First-principles data

r2SCAN+rVV10 gives a Zr atom (bonded to 4 Cl, and to 3 O of the surface) of intact adsorbed ZrCl4 on hydroxylated MgO(111) (13.1 bridging OH/nm²) (coverage 1.09 per nm²) a min. Zr-Cl bond distance of 2.46 Å, a Zr-Cl bond length (max) of 2.53 Å, a shortest adsorbate–surface Zr–O distance of 2.24 Å, a distance from Zr to the farthest surface O atom bonded to it of 2.30 Å and a Δz above the uppermost heavy atom of the adsorbate-free surface of 1.8 Å.